Ir3Ni2 in I4/mmm | PET-OMat-S (machine-learned potential) | heat of formation 0.04 eV/atom
LiGaSnSe4 in Aem2, No. 39 | TPSS (remark: doubtful: it includes the strain energy of another functional's geometry) | heat of formation -0.65 eV/atom
ScIrRuB2 in I-4m2, No. 119 | r2SCAN+rVV10 | heat of formation -0.64 eV/atom
cubic Laves phase ZrNi2 | MACE-MPA-0 (machine-learned potential) | heat of formation -0.41 eV/atom
Y2Al3BN6 in R3 | PBEsol | heat of formation -1.31 eV/atom
Cu2Al2Se3Te in Pm | rev-vdW-DF2 | heat of formation -0.40 eV/atom
CsRbK4Cl6 in C2/m | HSE06 | heat of formation -2.05 eV/atom
BaYPt4 in F-43m, No. 216 | MACE-MPA-0 (machine-learned potential) | heat of formation -0.83 eV/atom
PtTaS2Se2 in C2/m | rev-vdW-DF2 | heat of formation -0.60 eV/atom
ZrGe2 (zirconium digermanide) in I4/mmm, No. 139 | PBEsol | heat of formation -0.44 eV/atom
HfPdCdAl in F-43m | SCAN | heat of formation -0.45 eV/atom
WCu3Al2 in P63/mmc | SevenNet-0 (machine-learned potential) | heat of formation -0.07 eV/atom
Ca2GeSe4 in P21/m | HSE06 | heat of formation -1.32 eV/atom
Ta2VS6 in P-31m, No. 162 | rev-vdW-DF2 | heat of formation -1.14 eV/atom
La2PtAs2 in P63/mmc, No. 194 | HSE06 (remark: doubtful: it includes the strain energy of another functional's geometry) | heat of formation -1.67 eV/atom
P4Te3 in R-3m, No. 166 | r2SCAN+D3(BJ) | heat of formation 0.24 eV/atom